Computed values

According to HSE06@PBE, SnGeSiO6 (P2, monoclinic) has a theoretical energy gap of 4.52 eV.